Calculated properties

Si5C3 in I-42m was studied in MS-PBEl, where its theoretical direct gap E_g,dir equals 0.385 eV.

Within GGA-PBEsol, Al3BN2P2 in P-4m2 is found to have a theoretical direct gap E_g,dir of 0.343 eV.

ZrB in Cmcm was studied in r²SCAN, where its D(E) averaged from about 0.2 eV below to about 0.2 eV above E_F equals 0.684 states/eV per atom, its average electron speed at the Fermi level equals 3.708 10⁵ m/s, its Hill shear modulus equals 130.9 GPa, its Young's modulus E in the Hill approximation equals 313.7 GPa, its ν_VRH equals 0.198 and its v_L (polycrystal) equals 7.460 km/s.

InGa4As5 in I-4m2 was studied in GFN1-xTB (tight binding), where its bulk modulus equals 59 GPa.

33R-SiC in R3m (-0.5% biaxial strain in the (11-20) plane) was studied in HSE, where its theoretical E_g equals 2.8 eV. In the lab, unstrained SiC (33R, R3m) shows a band gap of 3.0 eV.

Within MACE-MPA-0 (machine-learned potential), AgInSe2 in R-3m ((11-20) plane strained biaxially by +0.75%) is found to have a lowest optical-branch frequency at the BZ center (negative for an imaginary mode) of 40.59 cm⁻¹.

Within r²SCAN, HfAuCd2 in F-43m is found to have a theoretical E_g of 0.0 eV.

IrPtCu6 in P4/mmm was studied in r²SCAN, where its formation energy per atom equals 0.0 eV/atom.